Simulation summary

When orthorhombic ordered Mg0.5Zn0.5F2 (Cmmm, #65) is calculated with DFT (r2SCAN) (remark: doubtful), the harmonic mean of the directional hole effective masses is 2.958 m0.

We ran GFN1-xTB (tight binding) on orthorhombic ordered Si0.5Ge0.25Sn0.25 (Pmm2, #25) ([100], [001] shear strain component = +1.5%) (remark: without LO-TO splitting) and found that its highest optical phonon frequency at Γ is 458 cm⁻¹.